DFT results

crystal & system & theory & remark & gas-phase electronic contribution to ΔG‡ at 25 °C [kJ/mol] & ΔΔG‡_solv (continuum model, 25 °C) [kJ/mol] & ΔZPVE term in ΔG‡ (25 °C) [kJ/mol] & thermal enthalpy part of the Gibbs energy barrier at 25 °C [kJ/mol] & −TΔS‡ at 25 °C [kJ/mol] \\
\hline
Si etch reaction in which OH⁻(aq) accompanied by N(CH₃)₄⁺(aq) cleaves the Si-Si bond of the model cluster SiH(SiH₃)F-SiH₃ & explicit solvation by 3 extra waters, 1 molar etchant in preassociated form, associative channel & ωB97M-V/SMD//B3LYP-D4 & this method missed its lab check & 15.1 & 18.4 & -4.9 & -1.6 & 3.6 \\
Si–N bond cleavage by H₃PO₄ together with H₃O⁺ in the silicon nitride cluster model Si(NH₂)F₂-NHSiH₃ in aqueous solution & explicit solvation by 3 extra waters, 1 molar etchant in preassociated form, associative channel & ωB97M-V/SMD//B3LYP-D4 & this method missed its lab check; probably overstates the barrier, as another protonated group would leave first; ωB97M-V's Si-N barriers are far below those from measured etch rates & 63.3 & 5.2 & -10.1 & 1.5 & -5.5 \\
GeH₂(OH)-GeH₃ as a germanium cluster model, Ge-Ge bond oxidized by CH3CO3H(aq) with HF(aq) & 3 additional explicit water molecules, 1 M preassociated etchant, stepwise oxidation & ωB97M-V/SMD//B3LYP-D4 & this method missed its lab check; probably too high, as this functional overestimates saddles with a long O-O bond; ωB97M-V's barriers for Ge and SiGe are far above those from measured etch rates & 43.7 & 13.2 & 3.0 & 2.6 & 47.6 \\
the aqueous oxidation of the Si-Si bond of SiH2(OH)-SiH3 (a cluster model of silicon) by H2O2 with F⁻ & 3 further explicit waters, etchant at 1 mol/L, its parts already together, multistep oxidation & ωB97M-V/SMD//B3LYP-D4 & this method missed its lab check & -43.1 & 71.9 & -9.4 & 3.4 & 39.2 \\
neutral aqueous hydrolysis of Ti(OH)₃–OTi(OH)₃ (a cluster mimicking TiO₂) at the Ti–O bond & 2 extra explicit H2O, pure water, hydrolysis reaction & ωB97M-V/SMD//B3LYP-D4 & this method missed its lab check; the metal has fewer neighbors than in many solids, so may react far more easily than its film; the metal may hold too few waters; ωB97M-V's barriers on metals are below measured ones; forms with a further bridge, which can be much lower, were left out & -49.0 & 25.4 & 11.7 & -5.6 & 58.3 \\
Ge-Si bond breaking by HF(aq) in SiGe modeled as a GeH₂F-SiH₃ cluster & 1 M etchant, +3 explicit H2O, direct reaction, no adduct formed & ωB97M-V/SMD//B3LYP-D4 & this method missed its lab check; ωB97M-V's barriers for Ge and SiGe are far above those from measured etch rates & 165.1 & -44.9 & -5.1 & 3.3 & 40.8 \\
aqueous cleavage of the Sn-O bond of Sn(OH)₃-OGa(OH)₂(H₂O) (a cluster model of an oxide of In, Ga, Zn or Sn, such as IGZO or ITO) by HF & explicit solvation by 3 further H2O, 1 mol dm⁻³ etchant, mechanism in which the metal first coordinates the new ligand & ωB97M-V/SMD//B3LYP-D4 & this method missed its lab check; the metal has fewer neighbors than in many solids, so may react far more easily than its film; the metal may hold too few waters; ωB97M-V's barriers on metals are below measured ones; forms with a further bridge, which can be much lower, were left out & 72.7 & -20.3 & -1.3 & -1.5 & 2.4 \\
aqueous-phase reaction of HF₂⁻ with SiF₃-SiH₂SiH₃ (Si cluster model) that breaks the Si-Si bond & associative attack at 1 molar etchant, with 3 more water molecules included explicitly & ωB97M-V/SMD//B3LYP-D4 & this method missed its lab check & 94.8 & -48.3 & 0.4 & -3.7 & 8.9 \\
hydrolytic cleavage of the silicon–oxygen bond of the SiO₂ model compound SiF₃-OSiH₃ by H₃O⁺ in aqueous acid & no additional explicit waters, 1 M etchant, associative pathway & ωB97M-V/SMD//B3LYP-D4 & this method missed its lab check; with so few waters the barrier may be far off & -72.6 & 141.7 & 2.7 & -2.3 & 40.3 \\
H₃PO₄-induced splitting of the Si–N bond in a water-solvated silicon nitride cluster (SiF₃-N(SiH₃)₂) & no additional explicit waters, 1 M etchant, associative pathway & ωB97M-V/SMD//B3LYP-D4 & this method missed its lab check; ωB97M-V's Si-N barriers are far below those from measured etch rates & -20.6 & 15.1 & -3.6 & -0.5 & 53.8 \\
aqueous oxidation of the Si-H bond of Si-H on the dimer of a nine-atom cage cut from Si(100) and capped with H (a cluster model of silicon) by H2O2 with HF & one-step oxidation mechanism, with 3 additional explicit waters, etchant as a preformed complex at 1 M & ωB97M-V/SMD//B3LYP-D4 & this method missed its lab check & 103.5 & -11.4 & -4.8 & 2.3 & 49.4 \\
Si–N bond cleavage by F⁻ in the silicon nitride cluster model SiF₃-NH₂ in aqueous solution & associative attack at 1 molar etchant, with 3 more water molecules included explicitly & ωB97M-V/SMD//B3LYP-D4 & this method missed its lab check; ωB97M-V's Si-N barriers are far below those from measured etch rates & 34.1 & -2.4 & 0.4 & -3.0 & 9.0 \\
the aqueous cleavage of the Ga-N bond of Ga(NH2)2(NH3)-NHGa(NH2)2(NH3) (a cluster model of GaN) by F⁻ & 3 further explicit waters, etchant at 1 mol/L, a path on which the metal first binds the new group & ωB97M-V/SMD//B3LYP-D4 & this method missed its lab check; the metal has fewer neighbors than in many solids, so may react far more easily than its film; the metal may hold too few waters; ωB97M-V's barriers on metals are below measured ones; forms with a further bridge, which can be much lower, were left out & 67.3 & -12.9 & -3.8 & 0.2 & 0.5 \\
aqueous oxidation of the Ge-Si bond of Ge(OH)2-Si on an edge of a ten-atom cage cut from silicon and capped with H, as on a (100) face, with Si elsewhere (a cluster model of SiGe) by H2O2 & 3 additional explicit water molecules, 1 M etchant, stepwise oxidation & ωB97M-V/SMD//B3LYP-D4 & this method missed its lab check; ωB97M-V's barriers for Ge and SiGe are far above those from measured etch rates & -48.4 & 77.4 & 0.4 & 0.2 & 55.0 \\
the aqueous cleavage of the Si-C bond of Si(OH)3-CH3 (a cluster model of a low-k organosilicate) by HF & 4 further explicit waters, etchant at 1 mol/L, associative path & ωB97M-V/SMD//B3LYP-D4 & this method missed its lab check & 98.1 & 7.5 & 6.7 & -2.5 & 57.8 \\
the aqueous cleavage of the Al-N bond of AlF2(H2O)-NHAl(OH)2(H2O) (a cluster model of AlN) by acid hydrolysis with H3O⁺ & 3 further explicit waters, etchant at 1 mol/L, hydrolysis & ωB97M-V/SMD//B3LYP-D4 & this method missed its lab check; the metal has fewer neighbors than in many solids, so may react far more easily than its film; the metal may hold too few waters; ωB97M-V's barriers on metals are below measured ones; forms with a further bridge, which can be much lower, were left out & 187.1 & -111.6 & -10.6 & 1.5 & -3.9 \\
the aqueous cleavage of the In-As bond of In(OH)2(H2O)-AsH2 (a cluster model of InAs) by HF & 6 further explicit waters, etchant at 1 mol/L, a path on which the metal first binds the new group & ωB97M-V/SMD//B3LYP-D4 & this method missed its lab check; the metal has fewer neighbors than in many solids, so may react far more easily than its film; the metal may hold too few waters; ωB97M-V's barriers on metals are below measured ones & 133.5 & -31.2 & -13.8 & -2.7 & 6.6 \\
aqueous cleavage of the Ti-N bond of Ti(OH)3-NHTi(OH)3 (a cluster model of the oxidised surface of a nitride of Ti) by NH2OH (by its O) & explicit solvation by 3 further H2O, 1 mol dm⁻³ etchant, mechanism in which the metal first coordinates the new ligand & ωB97M-V/SMD//B3LYP-D4 & this method missed its lab check; rough, as its top isn't a saddle; the metal has fewer neighbors than in many solids, so may react far more easily than its film; the metal may hold too few waters; ωB97M-V's barriers on metals are below measured ones; forms with a further bridge, which can be much lower, were left out & 59.4 & -34.7 & -7.4 & -1.4 & 2.6 \\
Si–C bond cleavage by aqueous HF₂⁻ in the low-k organosilicate cluster model Si(OH)₃-CH₃ & associative attack at 1 molar etchant, with 4 more water molecules included explicitly & ωB97M-V/SMD//B3LYP-D4 & this method missed its lab check & 32.5 & 56.5 & 8.5 & -3.0 & 58.5 \\
aqueous cleavage of the Si-O bond of Si-OH at a bridgehead of the cage Si(OSiH2O)3SiH (a cluster model of SiO2) by H3PO4 & associative attack at 1 molar etchant, with 3 more water molecules included explicitly & ωB97M-V/SMD//B3LYP-D4 & this method missed its lab check & -103.6 & 88.7 & 12.8 & -3.0 & 68.2 \\
aqueous cleavage of the Si-C bond of Si(OH)2-CH2 in the ring Si(OH)2CH2(SiH2CH2) (a cluster model of SiC or SiCO) by OH⁻ & associative attack at 1 molar etchant, with 3 more water molecules included explicitly & ωB97M-V/SMD//B3LYP-D4 & this method missed its lab check & 41.6 & 8.6 & -4.7 & -1.2 & 2.3 \\
H₃PO₄-promoted Si–N hydrolysis of the silicon nitride model cluster Si(NH₂)₂F-N(SiH₃)₂ in water & associative attack at 1 molar etchant, with 3 more water molecules included explicitly & ωB97M-V/SMD//B3LYP-D4 & this method missed its lab check; probably overstates the barrier, as another protonated group would leave first; counts from a minimum that may not be reached; ωB97M-V's Si-N barriers are far below those from measured etch rates & 225.7 & -174.2 & -11.4 & 0.1 & -1.2 \\
breaking of the Si-Ge bond in a cluster model of SiGe, SiH₂(GeH₃)-GeH₃, on reaction with F⁻ in the aqueous phase & associative attack at 1 molar etchant, with 6 more water molecules included explicitly & ωB97M-V/SMD//B3LYP-D4 & this method missed its lab check; ωB97M-V's barriers for Ge and SiGe are far above those from measured etch rates & -6.8 & 45.1 & -12.1 & 4.6 & 42.8 \\
cleavage of the Ge–Se bond by aqueous OH⁻ in the GeH₂(OH)-SeGeH₃ cluster model of GeSe & 1 M etchant, +3 explicit H2O, direct reaction, no adduct formed & ωB97M-V/SMD//B3LYP-D4 & this method missed its lab check & -97.0 & 73.8 & 6.5 & -3.7 & 61.8 \\
H₃PO₄-assisted hydrolysis of the Si-O bond in the Si(CH₂Cl)(CH₃)₂-OSiH₃ cluster model of a silylated oxide or low-k film, in aqueous solution & 1 M etchant, +3 explicit H2O, direct reaction, no adduct formed & ωB97M-V/SMD//B3LYP-D4 & this method missed its lab check & 82.4 & -33.0 & -0.6 & 1.5 & 53.3 \\
aqueous-phase reaction of HF and H₃O⁺ with the Si cluster model SiH(SiH₃)(OH)-SiH₃ that breaks the Si–Si bond & explicit solvation by 3 extra waters, 1 molar etchant in preassociated form, associative channel & ωB97M-V/SMD//B3LYP-D4 & this method missed its lab check & 152.2 & -112.4 & 13.1 & -0.8 & 56.2 \\
aqueous cleavage of the Si-Ge bond of SiH2-Ge on an edge of a ten-atom cage cut from silicon and capped with H, as on a (100) face, with Si elsewhere (a cluster model of SiGe) by water & extra explicit H2O: 3, medium: pure water, mechanism: direct with no adduct & ωB97M-V/SMD//B3LYP-D4 & this method missed its lab check; ωB97M-V's barriers for Ge and SiGe are far above those from measured etch rates & 83.9 & -14.8 & -15.8 & 0.6 & 43.7 \\
HF-induced Ge-Ge bond breaking in Ge(GeH₃)(OH)F-GeH₃ (a germanium cluster model) in water & associative attack at 1 molar etchant, with 3 more water molecules included explicitly & ωB97M-V/SMD//B3LYP-D4 & this method missed its lab check; ωB97M-V's barriers for Ge and SiGe are far above those from measured etch rates & 101.6 & -17.2 & 3.3 & 0.1 & 50.7 \\
breaking of the Si-O bond in a cluster model of SiO₂, Si(OH)₂F-OSi(OH)₃, on reaction with F⁻ in the aqueous phase & associative attack at 1 molar etchant, with 4 more water molecules included explicitly & ωB97M-V/SMD//B3LYP-D4 & this method missed its lab check & 49.6 & 17.3 & -5.9 & -1.4 & 2.4 \\
the aqueous cleavage of the Si-N bond of Si(NH2)2(OH)-NH2 (a cluster model of silicon nitride) by HF with HCl & 3 further explicit waters, etchant at 1 mol/L, its parts already together, associative path & ωB97M-V/SMD//B3LYP-D4 & this method missed its lab check; ωB97M-V's Si-N barriers are far below those from measured etch rates & -30.4 & 76.6 & -8.3 & 0.9 & -2.5 \\
H₂O₂ oxidation of the Si–H bond of the Si model cluster SiH(SiH₃)₂–H in water & c(etchant) = 1 mol dm⁻³, one-step oxidation, no extra explicit water molecules & ωB97M-V/SMD//B3LYP-D4 & this method missed its lab check & 170.0 & -42.5 & 2.3 & 0.4 & 38.4 \\
the aqueous oxidation of the Ge-Si bond of GeH3-SiH3 (a cluster model of SiGe) by H2SO5 & 3 further explicit waters, etchant at 1 mol/L, its parts already together, one-step oxidation & ωB97M-V/SMD//B3LYP-D4 & this method missed its lab check; ωB97M-V's barriers for Ge and SiGe are far above those from measured etch rates & 191.0 & -101.0 & -5.8 & 1.0 & 46.3 \\